Calculations on a Zn atom (bonded to 4 O; 3.23 Å from the defect) at an O vacancy holding two H (charge +2; as one H on metal and a hydroxyl; the missing O was bonded to 2 In, 1 Ga and 1 Zn; nearest metals Ga at 2.0 Å, In at 2.2 Å, Zn at 2.5 Å, In at 2.5 Å and Zn at 3.2 Å) in amorphous InGaZnO4 with LAK on r²SCAN geometries (remark: such values missed their lab check; a learned potential made the glass) yield a ⁶⁷Zn quadrupolar coupling constant C_Q of -24.6 MHz.